DFT results

formula; symmetry; method; largest local moment [Bohr magnetons]; magnetization [T]; abs(P(EF)) [%]; FM stabilisation energy against the most favourable competing order [meV per magnetic atom]
CeCdIn; P-3m1; DFT (r2SCAN); 1.11; 0.00; 0.00; -9